Simulation summary

Within rVV10, N replacing C (N_{C}) in H3Sn2PCO3Cl2 (P-1, triclinic) (1-in-4 replacement) is found to have an energy of substitution of 1.2 eV.
The (10-10) facet of Zr2Ni4InGa intermetallic (P-3m1, trigonal) (3.6 Å thick) was studied in PET-OMat-S (machine-learned potential), where its surface energy equals 2.1 J/m^2.
Within PBEsol, Hg2Zn3Se4Te (Imm2, orthorhombic) is found to have a B_0 of 56 GPa.
Within r2SCAN+rVV10, the (10-10) facet of Ti2Co3Ga intermetallic (P-3m1, trigonal) (3.5 Å thick) (remark: doubtful) is found to have a D(E) averaged from about 0.2 eV below to about 0.2 eV above E_F of 0.728 states/eV per atom, a spin polarization near the Fermi level of -16.34 % and a maximum local spin moment of 1.558 μ_B.
The (11-20) facet of Co3NiCu2 intermetallic (P-6m2, hexagonal) (7.4 Å thick) was studied in PBEsol, where its E_vac − E_F equals 4.5 eV.
Cu2HgSiSeSTe2 (Cm, monoclinic) was studied in HSE06, where its calculated VBM–CBM gap equals 1.1 eV.
Vanadium replacing Co in L21 TaCo2Al (1-in-16 replacement) was studied in r2SCAN, where its energy of substitution equals 1.3 eV.
Sn4PSe3 (I4/mmm, tetragonal) was studied in PET-MAD-S 1.6 (machine-learned potential), where its formation energy equals -0.3 eV per atom.
Within HSE06, Zn substituting for Ga (site 2 of 3) in InGa6P7 (P1) (1 in 12) (remark: doubtful: it includes the strain energy of another functional's geometry) is found to have an energy of substitution of 1.4 eV.
Within PBEsol, the (0 1 0) facet of hafnium titanium chromium carbide (HfTi2CrC4) (C2/m, monoclinic) (6.1 Å thick) is found to have a D(E) averaged from about 0.2 eV below to about 0.2 eV above E_F of 0.388 states/eV per atom and a maximum local spin moment of 0.000 μ_B.
TiTe (Pnma) was studied in LDA, where its D(E) averaged from about 0.2 eV below to about 0.2 eV above E_F equals 0.748 states/eV per atom.
A neutral Zr-on-Zn antisite defect (Zr_{Zn}) in ZrAgZnSn intermetallic (Pmmm, orthorhombic) (vs. pure elements, 32 atoms/cell) was studied in HSE06 (remark: doubtful: it includes the strain energy of another functional's geometry), where its formation energy equals 0.3 eV.
Pb replacing Cu (Pb_{Cu}) in Cu2GeS3 (Imm2, orthorhombic) (1-in-10 replacement) was studied in r2SCAN+rVV10, where its energy of substitution equals 1.3 eV.
Within rVV10, a freestanding sheet of HRhS2 (Pmn2_1, orthorhombic) (1L) is found to have a conduction band minimum below the vacuum level of 5.0 eV.
In replacing Zn (In_{Zn}) (8-fold site) in CaCu2Zn9 intermetallic (P6/mmm, hexagonal) (1-in-27 replacement) was studied in r2SCAN, where its lattice constant a equals 8.268 angstrom, its cell length c equals 3.175 angstrom, its average distance from the dopant site to its 8 nearest neighbors equals 2.843 angstrom and its change in cell volume per atom equals 1.798 %.
Within HSE06, the (1 0 0) facet of magnesium silver gallium sulfide (Mg2AgGaS4) (I-42m, tetragonal) (8.5 Å thick) is found to have a conduction band minimum below the vacuum level of 4.4 eV.